| crystal | symmetry | case | method | remark | result |
|---|---|---|---|---|---|
| loss of one I atom from adsorbed AlHI2 to the Al/Ir-terminated IrAl(110) surface, leaving AlHI* and I* | - | - | harmonic transition-state theory on r2SCAN+rVV10//rev-vdW-DF2 | the same calculation in rev-vdW-DF2 missed its lab check on barriers; the barrier may be too low, as DFT didn't follow the whole path | log₁₀ of the surface reaction probability per collision from the gas phase at 300 °C 0.0 |
| an intermediate of the gas-phase ligand exchange TaF5 + Al(N(CH3)2)3 → Ta(N(CH3)2)F4 + Al(N(CH3)2)2F | - | singlet, with both the old and the new bonds | ωB97X-D3(BJ) | - | tantalum–fluorine distance for the bond that the reaction cleaves 2.08 Å; Mayer bond order (MBO) of the Ta–F bond cleaved during the reaction 0.50; aluminum–nitrogen distance for the bond that the reaction cleaves 1.97 Å; Mayer bond order (MBO) of the Al–N bond cleaved during the reaction 0.56; Ta-N bond distance (bond that forms during the reaction) 2.17 Å; MBO(Ta–N) for the bond formed during the reaction 0.71 |
| methyl-functionalized amorphous SiO2 (model of SiOCH) with 2.8 Si-CH3/nm² and 1.4 OH/nm² | - | reaction Mo(CO)6 → Mo(CO)5* + CO, 1.45 nm² cell | r2SCAN+rVV10 | one patch of a glass that a learned potential made; the slab may have a lower form | transition-state Bader charge of the reacting O atom -1.68 e; transition-state Bader charge of the reacting Mo atom 1.43 e; transition-state Bader charge of the reacting C atom 1.18 e |
| bare, flat fcc Cu(311) surface | - | primitive surface cell | PBEsol + Boltzmann transport | the same calculation in r2SCAN missed its lab check | 1 - p (0 for a specular surface) 0.471; direction-averaged (ρ − ρ_bulk)·d per surface of a thick film 5.71 μΩ cm nm; thickness-normalized surface resistivity contribution, Δρ·t per surface, thick film, [01-1] current direction 4.76 μΩ cm nm; thickness-normalized surface resistivity contribution, Δρ·t per surface, thick film, [2-3-3] current direction 6.67 μΩ cm nm; drift-momentum loss fraction 1 − p on electron scattering, as calculated before relaxation (specular = 0) 0.494; resistivity increase due to surface scattering times film thickness, per surface, for thick films with specularity set to zero 12.14 μΩ cm nm |
| gas-phase unimolecular decomposition of the NbFCl cation to NbF + Cl⁺ | - | - | ωB97M-V//ωB97X-D3(BJ) | not checked against measurements | energy of dissociation at 0 K 10.11 eV |
| free pair of neutral cadmium and bismuth atoms | - | lowest electronic state found, relative to the separate atoms | scalar-relativistic r2SCAN | not checked against measurements | energy relative to the separated atoms at R = 0.4 Å 8719.0 eV; energy relative to the separated atoms at R = 0.45 Å 6113.9 eV; energy relative to the separated atoms at R = 0.5 Å 4439.1 eV; energy relative to the separated atoms at R = 0.6 Å 2507.9 eV; energy relative to the separated atoms at R = 0.7 Å 1458.9 eV; energy relative to the separated atoms at R = 0.8 Å 874.4 eV |
| a-InGaZnO (In:Ga:Zn = 10:1:1) | - | In atom (neighbours O at 2.08, 2.14, 2.26 and 2.26 Å; H at 1.76 Å; nearest metal In at 3.26 Å; 1.76 Å from the defect) at interstitial H (charge -1; as H on metal; nearest metals In at 1.8 Å, In at 2.1 Å, Ga at 2.9 Å, In at 3.6 Å and In at 3.7 Å) | HSE06 on r2SCAN geometries | such values missed their lab check, which had only other elements; a learned potential made the glass; usually not the lowest form at this charge | ¹¹⁵In nuclear quadrupole coupling constant (C_Q) -403 MHz; asymmetry ηQ of the quadrupole coupling tensor 0.62 |
| amorphous form of InGaZnO4 | - | O atom (bonded to 2 Ga and 1 Zn; 3.25 Å from the defect) at an O vacancy (charge 0; the missing O was bonded to 1 Ga and 2 Zn; nearest metals Zn at 1.6 Å, Ga at 1.7 Å, Zn at 1.8 Å, Zn at 2.7 Å and Zn at 3.3 Å) | r2SCAN | not checked against measurements; a learned potential made the glass; with the core hole its sign may differ | initial-state O 1s core-level binding energy shift relative to the O average in the defect-free film -0.10 eV; initial-state O 1s core-level shift (CLS) from the same atom's binding energy in the pristine structure -0.13 eV |
| hydrogen interstitial (H_i) in a-In-Ga-Zn-O with In:Ga:Zn = 5:1:3 | - | charge -1, with H bonded to In at 1.83 Å, Zn at 1.87 Å, In at 2.27 Å, and 2.34 Å from the nearest O | r2SCAN | a learned potential made the glass; this method's wavenumbers just missed their lab check | ω_max of H (harmonic) 1420 cm⁻¹; QTAIM charge of H -0.44 e |
| amorphous indium zinc oxide with an atomic In:Zn ratio of 1:5 | - | O atom (neighbours Zn at 1.82 Å (which has 3 O), Zn at 1.96 Å (4 O), Zn at 1.99 Å (5 O); 2.85 Å from the defect) with the most spin in its sphere at an O vacancy (charge +1; the missing O was bonded to 1 In and 4 Zn; nearest metals Zn at 2.0 Å, Zn at 2.0 Å, Zn at 2.0 Å, In at 2.5 Å and Zn at 2.7 Å) | LAK on r2SCAN geometries | a learned potential made the glass; it may ionize in a larger cell; this form is never the stable one in HSE06 | s-orbital spin population in the atom's PAW sphere 0.005 electrons; p spin population ρp inside the atom's PAW sphere 0.088 electrons |
| ordered Hf0.5Zr0.5O2 | P-1, #2 | bromine substituting for oxygen, an ordered alloy, on the 2i site with 1 Hf + 2 Zr + 1 O neighbours at a mean 2.20 Å | HSE06 | this method missed its lab check on levels | PL band width W(300 K) for hole capture by the 0 state 0.58 eV |
| Si DB backed by three Si atoms near the Si(001)/Si2N2O interface | - | 1.0 Å into the Si from interface 2 | HSE06 | one site in one model; shallow levels aren't counted | equilibrium trap charge state with EF at Ev of Si 0.00 e; stable charge q with the Fermi energy at the bottom of the Si conduction band -1 e |
| organosilicate glass (SiCOH) with CH3/Si = 2/3 (Si27C18O45H54 model) | - | reaction Si-CH3 + H2S → Si-SH + CH4 of one molecule with one Si-CH3 bond, at one 1.83 Å bond picked as typical, with the attacked Si bonded to 3 O and 1 C, and the leaving C to 3 H and 1 Si at angles of 109°, 110° and 113° to the bond | r2SCAN+rVV10 | not checked against measurements; the glass is a bond-switching model | relative energy ΔE of the reactant complex (free gas + empty glass = 0) -0.42 eV |
| a single Mo adatom on monolayer h-BN | - | - | r2SCAN+rVV10 | this method missed its lab check on metal adatoms | adatom adsorption energy E_ads (gas-phase atom as zero, negative if bound) -0.247 eV |
| gaseous Zr(O)H2 | - | name: dihydridooxozirconium | ωB97M-V//ωB97X-D3(BJ) | - | weight of Zr-centered 4d orbitals in the relaxed anion's excess-electron orbital 52 %; weight of Zr-centered 5s orbitals in the relaxed anion's excess-electron orbital 29 %; fraction of the relaxed anion's excess-electron orbital outside the occupied free-atom shells 17 %; root-mean-square orbital radius r_rms of the excess electron (relaxed anion) 1.9 Å |
| CNH2(a) → NH2(a) + C(a) on the iridium (111) surface | - | - | rev-vdW-DF2 | not checked against measurements | energy change of the surface reaction, each species adsorbed on its own 0.41 eV |
| CH3C(CH)CHC(CH3)CH2O* + O* → CH3C(C)CHC(CH3)CH2O* + OH* step on the (10-11) surface of Ru | - | - | harmonic transition-state theory on rev-vdW-DF2 | this method missed its lab check on barriers | log₁₀(k1/s⁻¹), forward step, per site with θ = 1 for each adsorbed reactant, T = 200 °C 0.5; log₁₀(k1/s⁻¹), forward step, per site with θ = 1 for each adsorbed reactant, T = 300 °C 2.8; log₁₀(k1/s⁻¹), forward step, per site with θ = 1 for each adsorbed reactant, T = 400 °C 4.4; log10 of the reverse reaction rate per site in s⁻¹ at unit coverages and 300 °C 3.4 |
| loss of Br⁻ from CClBrI on gas-phase electron attachment to leave neutral CClI | - | - | CCSD(T)//ωB97X-D3(BJ) | not checked against measurements | thermodynamic threshold energy at 0 K -1.00 eV |
| hydrolysis in liquid water of the Si–C linkage of a Si(OSiH3)(OH)2-CH3 cluster representing a low-dielectric-constant organosilicate | - | 3 further explicit waters, in pure water, associative path | ωB97M-V/C-PCM//B3LYP-D4 | this method missed its lab check; a lower path may exist | ΔG‡ at 25 °C (maximum rise in G from the reactants or any prior minimum) 205.2 kJ mol⁻¹; log₁₀(k_TST/s⁻¹) per bond (pure H₂O, 25 °C) -23.2 |
| gas-phase reaction Al(Me-amd)(C2H5)2 → Al(Me-amd)(C2H5)(CH2) + CH3 | - | Me-amd: N,N'-dimethylacetamidinate | a collision-limit estimate on r2SCAN-D4//PBE0-D3(BJ) with Lindemann falloff | not checked against measurements | decadic logarithm of the maximum rate coefficient in s⁻¹ at 300 °C in 100 Pa of N2 -9.3 |
| gas-phase bond fission of BCl3(OH2) yielding BCl2(OH2) + Cl | - | - | PBE0-D3(BJ)//ωB97X-D3(BJ) | not checked against measurements | bond dissociation energy D_0 4.86 eV |
| corundum (aluminum oxide) | - | bismuth substituting for aluminum, neutral | HSE06 | - | on-site spring constant k_min of bismuth in the most compliant direction 18.2 eV/Å²; Bi self-force constant in the principal direction of intermediate stiffness 31.3 eV/Å²; Bi self-force constant along the stiffest principal axis 31.3 eV/Å² |
| AbC AcB-stacked antiparallel bilayer SnS2 | - | sites lettered from the bottom, anions in capitals, doped by two symmetric gates, carriers at 300 K, atoms held fixed | rev-vdW-DF2 with spin-orbit coupling | not checked against measurements; rough if the carriers fill a light pocket | Fermi-level offset EF − Ev at a p-type sheet carrier concentration of 3×10¹³ cm⁻² 20 meV; Fermi-level offset EF − Ev at a p-type sheet carrier concentration of 1×10¹³ cm⁻² 50 meV; Fermi-level offset EF − Ev at a p-type sheet carrier concentration of 0.3×10¹³ cm⁻² 82 meV; height of the Fermi level above the bottom of the conduction band at 0.3×10¹³ electrons per square centimeter -39 meV; height of the Fermi level above the bottom of the conduction band at 1×10¹³ electrons per square centimeter 0 meV; height of the Fermi level above the bottom of the conduction band at 3×10¹³ electrons per square centimeter 53 meV |
| reaction MoH2Cp2* → MoHCp2* + H* on Mo(110) precovered with 11.4 H per nm² | - | 1.75 nm² cell | rev-vdW-DF2 | - | dTS(Mo-H), breaking bond 2.43 Å; magnitude of the TS imaginary frequency with the slab atoms held fixed 391 cm⁻¹; net Bader charge of the adsorbate at the transition state -1.40 e; ZPE(TS) − ZPE(reactant state) -0.06 eV |